amorphous InGaZnO_x (In/Ga/Zn molar ratio 2/1/3), O atom (bonded to 1 In, 1 Ga and 1 Zn; to 2 In, 1 Ga and 1 Zn without the defect; 2.65 Å from the defect) at an O vacancy holding two H (charge +2; as one H on metal and a hydroxyl; the missing O was bonded to 4 In; nearest metals In at 2.2 Å, In at 2.2 Å, In at 2.5 Å, Zn at 3.0 Å and In at 3.1 Å) by LAK on r2SCAN geometries (remark: such values missed their lab check; a learned potential made the glass; includes a lasting rearrangement of the glass) → quadrupole coupling C_Q of ¹⁷O 4.33 MHz
the reaction HCO* → CO* + H* on Si-terminated Mo5Si3(110) by RPBE//rev-vdW-DF2 (remark: not checked against measurements) → reaction energy (each species adsorbed separately) -0.91 eV
polar orthorhombic Hf0.5Zr0.5O2 (space group Pca2₁), (011) layer under equibiaxial strain of +3%, one Hf16Zr16O64 special quasi-random cell, domain-wall-free polarization reversal through the tetragonal phase by DFT (LDA) (remark: not checked against measurements; the band's highest image may be no saddle; the tetragonal structure is distorted) → switching barrier 61.8 meV per formula unit
Zr–O bond cleavage in the zirconium silicate cluster model ZrF3–OSi(OH)3 by HF with H3O⁺ in aqueous solution, with 3 extra waters treated explicitly, 1 mol L⁻¹ preassembled etchant, metal first coordinates the incoming group by ωB97M-V/C-PCM//B3LYP-D4 (remark: this method missed its lab check; in ωB97M-V/SMD it lies below a neighboring minimum, so is no barrier from that side; includes the metal's uptake of water; the metal may hold too few waters; forms with a further bridge, which can be much lower, were left out) → Gibbs energy of the second transition state relative to the separated reactants (H transfer, 25 °C) -51.4 kJ/mol
bare (-111) surface of monoclinic HfO2, surface Hf atom (bonded to 6 O, and to O of the adsorbate; 1.3 Å below the adsorbate-free surface's top heavy atom) beside intact adsorbed H2O2, at a coverage of 0.76/nm² by HSE06 ΔSCF on r2SCAN+rVV10 geometries (remark: its lab check passed, but had no case like this; at best metastable, as a reacted form is lower; less sure for a transition metal in a compound) → core-level Hf 4f7/2 binding-energy shift (relative to the substrate's own line) 0.06 eV
HfSiO4 (I41/amd), Ti on Hf's site, charge -1, spin 1/2, about D2d symmetry, nucleus: O with 1 Si at 1.62 Å and 2 Hf at 2.12 to 2.25 Å, 4.05 Å from the atom with the most spin, mean of 8 alike by hybrid DFT (HSE06) → principal ¹⁷O hyperfine value (smallest in size) -0.02 MHz, principal ¹⁷O hyperfine value (middle in size) -0.03 MHz, principal ¹⁷O hyperfine value (largest in size) -0.60 MHz, core-polarization part of the isotropic ¹⁷O hyperfine coupling 0.02 MHz
amorphous Ta2O5 with an areal OH density of 4.7 groups/nm², reaction O-H* + O-AlMeCl* → (O)2AlCl* + CH4 (later ligand exchange; following O-H* + AlMe2Cl → O-AlMeCl* + CH4; the grafted Al is bonded to one O and two OH of the surface), 1.27 nm² supercell by transition-state theory on RPBE//r2SCAN+rVV10 (remark: r2SCAN+rVV10 missed its lab check on barriers; one patch of a glass that a learned potential made) → log10 of the rate constant of crossing the barrier in s⁻¹ (100 °C) 0.3, log10 of the rate constant of crossing the barrier in s⁻¹ (200 °C) 2.8, log10 of the rate constant of crossing the barrier in s⁻¹ (300 °C) 4.4, log10 of the rate constant of crossing the barrier in s⁻¹ (400 °C) 5.5
quartz (SiO2) (P3_221, #154), P_Si-Zr_Si pair, charge 0, spin 1/2, about C1 symmetry, nucleus: Zr with 5 O at 1.92 to 2.76 Å, part of the defect, 3.15 Å from the atom with the most spin by DD-PBE0 on HSE06 geometries (remark: this charge is never the stable one; the isotropic part is numerically unsure by about 3 MHz; the isotropic part lacks core polarization) → isotropic ⁹¹Zr hyperfine coupling a -1.46 MHz
Hf(N(CH3)2)3(NH3)Cp adsorbed on Hf/N-terminated HfN(100) by rev-vdW-DF2 (remark: some starts fell apart, so it may be short-lived) → longest C-C bond length within the adsorbate 1.43 Å
the reaction ZrF* → Zr* + F* on Al-terminated D023-ZrAl3(110) by harmonic transition-state theory on r2SCAN+rVV10//rev-vdW-DF2 (remark: the same calculation in rev-vdW-DF2 missed its lab check on barriers) → log10 of the forward rate constant in s⁻¹ (200 °C) -3.5, log10 of the forward rate constant in s⁻¹ (300 °C) -0.7, log10 of the forward rate constant in s⁻¹ (400 °C) 1.2, log10 of the backward rate constant in s⁻¹ (300 °C, per site at unit coverages) 5.8
clean Si(001)-(2×1) surface, band of the antisymmetric deformation of GeH3 bonded to Ge (2 modes per cell) at the reacting site after the step GeH4(g) → GeH3* + H* (at neighbouring atoms of two dimers in one row (bare Ge and bare Ge)), 2.4 nm² surface cell by rev-vdW-DF2 (remark: not checked against measurements; the product may have lower forms) → infrared intensity (per cell, field normal to the surface) 0.9 km/mol
MgZnO2 (Pmc21) with F replacing 3.12% of the O atoms, i.e. 1.3×10²¹ F atoms per cm³, ordered alloy, periodic array of neutral dopants, site beside 2 Mg and 2 Zn, at the undoped r2SCAN lattice, site symmetry m, no spin-orbit coupling by TASK on r2SCAN geometries (remark: not checked against measurements; another form is close in energy, and other methods may prefer it) → shift of the valence band edge on doping (aligned at the host's cores) -0.035 eV, spectral weight kept by the valence band edge 90 %, share of the valence band edge on F 0.0 %, shift of the conduction band edge on doping (aligned at the host's cores) -0.177 eV, spectral weight kept by the conduction band edge 99 %, share of the conduction band edge on F 1.0 %